First-principles data

Ga₃IrCo₂Hf₃ (No. 189) was studied in r²SCAN, where its normalized volume derivative of the magnetic moment, (V/M)(dM/dV) equals 2.96 and its bulk modulus equals 159 GPa. Zn₈Cu₂Ru (No. 12) was studied in r²SCAN, where its normalized volume derivative of the magnetic moment, (V/M)(dM/dV) equals 1.64 and its bulk modulus equals 126 GPa. Within r²SCAN, Sn₂Pd₉Ni (No. 123) is found to have a normalized volume derivative of the magnetic moment, (V/M)(dM/dV) of 0.56 and a bulk modulus of 168 GPa. Al₂EuGe₂ (No. 164) was studied in r²SCAN, where its normalized volume derivative of the magnetic moment, (V/M)(dM/dV) equals 0.01 and its bulk modulus equals 62.6 GPa. Within r²SCAN, Al₃Rh₄Mn (No. 47) is found to have a normalized volume derivative of the magnetic moment, (V/M)(dM/dV) of 0.32 and a bulk modulus of 204 GPa. Within r2SCAN+rVV10, La2GaTe (Cmcm) is found to have a normalized volume derivative of the magnetic moment, (V/M)(dM/dV) of -1.45 and a bulk modulus of 56.6 GPa. C15 Fe₂Pr was studied in r²SCAN (remark: 4f moments left out), where its normalized volume derivative of the magnetic moment, (V/M)(dM/dV) equals 0.80 and its bulk modulus equals 88.8 GPa. Co₂CaGeP (No. 107) was studied in r²SCAN, where its normalized volume derivative of the magnetic moment, (V/M)(dM/dV) equals 3.64 and its bulk modulus equals 98.1 GPa. IrRh₂Sr₂ (No. 71) was studied in r²SCAN, where its normalized volume derivative of the magnetic moment, (V/M)(dM/dV) equals 1.15 and its bulk modulus equals 85.7 GPa. FeZnCa₂O₆ (No. 148) was studied in r2SCAN+U, where its normalized volume derivative of the magnetic moment, (V/M)(dM/dV) equals 0.88 and its bulk modulus equals 146 GPa. Within r²SCAN, AlFe₃Mn₄ (No. 71) is found to have a normalized volume derivative of the magnetic moment, (V/M)(dM/dV) of 0.87 and a bulk modulus of 111 GPa. Within r²SCAN, NbTi₂Hf (No. 123) is found to have a normalized volume derivative of the magnetic moment, (V/M)(dM/dV) of 1.40 and a bulk modulus of 115 GPa. Au₂PdMn (No. 119) was studied in r²SCAN, where its normalized volume derivative of the magnetic moment, (V/M)(dM/dV) equals 0.21 and its bulk modulus equals 149 GPa. Within r²SCAN, La3Zn2In4 (C2/m) is found to have a normalized volume derivative of the magnetic moment, (V/M)(dM/dV) of -3.84 and a bulk modulus of 54.9 GPa. Within r²SCAN, Al₂RhCo (No. 123) is found to have a normalized volume derivative of the magnetic moment, (V/M)(dM/dV) of 3.00 and a bulk modulus of 198 GPa. Within r²SCAN, GaRuCoMn (No. 216) is found to have a normalized volume derivative of the magnetic moment, (V/M)(dM/dV) of 1.08 and a bulk modulus of 183 GPa. Within r²SCAN, Cr₂YB₆ (No. 71) is found to have a normalized volume derivative of the magnetic moment, (V/M)(dM/dV) of 6.76 and a bulk modulus of 202 GPa. Within r²SCAN, VCr₂Te₄ (No. 12) is found to have a normalized volume derivative of the magnetic moment, (V/M)(dM/dV) of 0.30 and a bulk modulus of 51.0 GPa. PtNiV₆ (No. 200) was studied in r²SCAN, where its normalized volume derivative of the magnetic moment, (V/M)(dM/dV) equals 8.41 and its bulk modulus equals 206 GPa. Within r2SCAN+rVV10, ScP₂Se₆ (No. 146) is found to have a normalized volume derivative of the magnetic moment, (V/M)(dM/dV) of 0.03 and a bulk modulus of 18.0 GPa. Within r²SCAN, Ag₃CuHf₂ (No. 99) is found to have a normalized volume derivative of the magnetic moment, (V/M)(dM/dV) of 0.79 and a bulk modulus of 133 GPa. CrGeOS (R3m) was studied in r2SCAN+rVV10, where its normalized volume derivative of the magnetic moment, (V/M)(dM/dV) equals 0.55 and its bulk modulus equals 46.9 GPa. Pd₁₂VZr₃ (No. 123) was studied in r²SCAN, where its normalized volume derivative of the magnetic moment, (V/M)(dM/dV) equals 0.89 and its bulk modulus equals 183 GPa. GaSc₂ (No. 194) was studied in r²SCAN, where its normalized volume derivative of the magnetic moment, (V/M)(dM/dV) equals 0.28 and its bulk modulus equals 77.0 GPa.